Calculated properties

Q: What does DFT-PBEsol give for the hcp Ru(0001) / 7.3 F atoms per nm² / CsCl-type NiAl(110) junction (bottom-up, matched 13:7 in-plane cells, ≤ 1.1% lattice strain, aligned close-packed directions) (remark: the same calculation in r2SCAN missed its lab check; an idealized interface; the parted faces rebuild; a lower structure may exist)?
A: The work of separation W$_{sep}$ at the weakest plane is 2.21 J m-2.

Task: estimate the DFT-r2SCAN result for an O atom (bonded to 1 In, 1 Ga and 1 Zn; 2.54 Å from the defect) at interstitial H (charge -1; as H on metal; nearest metals Zn at 1.7 Å, In at 1.8 Å, In at 2.8 Å, Ga at 3.3 Å and Zn at 3.5 Å) in melt-quenched amorphous InGaZnO$_4$ (quench rate 3 K/ps) (remark: not checked against measurements; a learned potential made the glass; usually not the lowest form at this charge; without the cell's charged background, about 0.2 eV higher per unit of positive charge; with the core hole its sign may differ).
Answer: initial-state ΔBE(O 1s) vs. the O mean in the defect-free film 0.25 eV and initial-state O 1s core-level binding energy shift relative to the same atom in the defect-free structure -0.05 eV